Simulation summary

Mo((CH3)3CN)2(N(CH3)2)(NH) adsorbed on Mo/N-terminated β-Mo2N(001)
functional: optB88-vdW//rev-vdW-DF2
remark: the same calculation in rev-vdW-DF2 missed its lab check; the program warned about an electronic state
formation energy relative to Mo(s), CH4(g), NH3(g) and H2(g): 2.78 eV

Mo(321) with adsorbed Mo(CH3)F5
functional: rev-vdW-DF2
remark: this method missed its lab check; some starts fell apart, so it may be short-lived
formation energy relative to Mo(s), CH4(g), HF(g) and H2(g): -4.10 eV